First-principles data

Formula, Symmetry, Functional, Result
FeNi5Al6, Cmmm, DFT-r2SCAN, average iron spin moment with its induced spin polarisation included 1.71 μB
BaPt2GaSi, No. 129, DFT-r2SCAN, reflectance at 450 nm 52 %; reflectance at 550 nm 57 %; reflectance at 633 nm 55 %; reflectance at 650 nm 56 %
In7Ga2, P-31m, DFT-r2SCAN, mean In Bader volume 26.7 Å³; mean Ga Bader volume 23.1 Å³
RhCu3Ga3, No. 176, DFT-r2SCAN, average Rh Bader charge -0.82 e; average Cu Bader charge -0.05 e; average Ga Bader charge 0.32 e